Within DFT (PBEsol), hexagonal ZnS(10-10) (9.8 Å thick layer) is found to have an electron affinity χ of 3.67 eV. In the lab, ZnS (zincblende, F-43m) shows an electron affinity of 3.9 eV.
Within DFT (PBE), a 2D form of HfSSe in P3m1 (5 layers thick) is found to have an electron affinity χ of 5.10 eV.